DFT results

Compound  Symmetry  Case  Functional  Remark  E_f [eV]
CrAuSe4  P2/m  neutral Au vacancy, 24-atom cell, from the pure elements  SevenNet-0 (machine-learned potential)  -  0.8
YSc4AlN6  Pm, No. 6  neutral point defect V(Sc) (site 2 of 4), pure-element reservoirs, 24-atom supercell  AM05  doubtful: it includes the strain energy of another functional's geometry  9.4
La2CoGe2  C2/m  neutral Co-on-Ge antisite (9-fold site), 30-atom cell, from the pure elements  r2SCAN meta-GGA  -  1.7
Cu2HgO4  I41/amd, No. 141  neutral point defect H(i), pure-element reservoirs, 28-atom supercell  PET-OMat-S (machine-learned potential)  -  -1.2
GaAl2Sb3  P2, No. 3  neutral point defect Ga(Sb) (next to 3 Al and 1 Ga), pure-element reservoirs, 24-atom supercell  optB88-vdW  doubtful: it includes the strain energy of another functional's geometry  1.4
Hf3CrCo8  R3m, No. 160  neutral point defect Cr(Co) (site 4 of 4), pure-element reservoirs, 36-atom supercell  DFT (PBEsol)  doubtful  0.5
MgRh4Al3  P4/mmm, No. 123  neutral point defect Rh(Al) (site 2 of 3), pure-element reservoirs, 32-atom supercell  DFT (PBEsol)  -  3.4
ordered In0.875Ga0.125Se0.75S0.25  P3m1, No. 156  neutral point defect V(S) (site 2 of 2), pure-element reservoirs, 48-atom supercell  r²SCAN+D4  -  2.9